[r2SCAN] rutile VO2 (P42/mnm), (110) surface: specific surface energy = 0.33 J m⁻²
[r²SCAN+rVV10] As6Pt9Te2(111) surface (Fm-3m): specific surface energy = 0.76 J m⁻²
[r2SCAN] Hf3Sc2Si3(11-22) surface (P63/mcm): specific surface energy = 1.77 J m⁻²
[r2SCAN] Pd16Si7Zr6(0001) surface (R3m): specific surface energy = 1.61 J m⁻²
[r2SCAN] Ba2MgMoO6 (Fm-3m), (100) surface: specific surface energy = 1.17 J m⁻²
[r²SCAN+U] Co2Ni9O12(11-2) surface (C2/m): specific surface energy = 1.72 J m⁻²
[r²SCAN+rVV10] Cd4Cs3NaTe6(010) surface (F222): specific surface energy = 0.28 J m⁻²
[r2SCAN] K2O4Pb3(1-10) surface (P1): specific surface energy = 0.34 J m⁻²
[r2SCAN] AlGaN2(201) surface (P-4m2) (remark: may be polar): specific surface energy = 2.41 J m⁻²
[r2SCAN] Os2Si3Sn(010) surface (C2221): specific surface energy = 1.50 J m⁻²
[r²SCAN+rVV10] AgKLiSbSe4(301) surface (I-4) (remark: perhaps lowered by a distortion): specific surface energy = 0.37 J m⁻²
[r²SCAN+rVV10] GeSe3Ti(111) surface (Fddd): specific surface energy = 0.30 J m⁻²
[r²SCAN+rVV10] AlLiPd2(112) surface (I4/mmm): specific surface energy = 1.51 J m⁻²
[vdW-DF-cx] Po2Sc(0001) surface (P-3m1): specific surface energy = 0.22 J m⁻²
[r²SCAN+rVV10] Cd2CuInSe4(31-1) surface (Cm): specific surface energy = 0.53 J m⁻²
[r2SCAN] GaN2Y(010) surface (Pna21): specific surface energy = 1.34 J m⁻²
[r²SCAN+rVV10] Pt2BP7F24 (R3m), (10-14) surface: specific surface energy = 0.11 J m⁻²
[r2SCAN] Be3N10Si5Zn2(111) surface (I-4) (remark: may be polar): specific surface energy = 2.96 J m⁻²
[r2SCAN] tetragonal BW(110) surface: specific surface energy = 2.49 J m⁻²
[r2SCAN] Mg17Zn12 (I-43m), (110) surface: specific surface energy = 0.75 J m⁻²
[r²SCAN+rVV10] Cs2O4W(100) surface (Pnma): specific surface energy = 0.37 J m⁻²
[r2SCAN] MnN(111) surface (F-43m): specific surface energy = 1.23 J m⁻²
[r2SCAN] half-Heusler CuMgSb(110) surface (F-43m): specific surface energy = 0.83 J m⁻²
[r²SCAN+rVV10] F7In2Tl(031) surface (Imm2): specific surface energy = 0.55 J m⁻²
[r2SCAN] CaCu5O12V2(100) surface (P21/m): specific surface energy = 0.61 J m⁻²
[r2SCAN] CN3Ta4(21-30) surface (P-6m2): specific surface energy = 3.16 J m⁻²
[r²SCAN+rVV10] C2TeY2(011) surface (Pnma): specific surface energy = 1.15 J m⁻²
[r²SCAN+rVV10] As2K2Pd(100) surface (Cmcm): specific surface energy = 0.23 J m⁻²
[r²SCAN+rVV10] AlCuHgTe4Zn(102) surface (I-4): specific surface energy = 0.45 J m⁻²
[r2SCAN] CuGa2O2(PO4) (C2), (110) surface: specific surface energy = 0.95 J m⁻²
[r2SCAN] AlCu3Lu3Si2(201) surface (Cmc21): specific surface energy = 1.58 J m⁻²
[r2SCAN] Co15Si8Ti8(311) surface (F-43m): specific surface energy = 2.75 J m⁻²